Computed values

formula & case & theory & d(H–Cl) at the TS (bond formed) [angstrom] & R(As-H) in the transition-state geometry, bond broken [angstrom] & R(Ga-Cl) in the transition-state geometry, bond broken [angstrom] & lower bound on the imaginary frequency of the transition state [1/cm] \\
\hline
otherwise clean GaAs(111)A-2×2 & reaction AsH3(g) + Cl* → AsH2* + HCl(g) (exchange with a surface group; the molecule's H atom bonds to the surface group's Cl atom, and the rest of the molecule stays on the surface) at a surface Ga atom, a neighbouring As bears H, 1.66 nm² cell & r²SCAN+rVV10 & 1.50 & 2.05 & 2.46 & 462 \\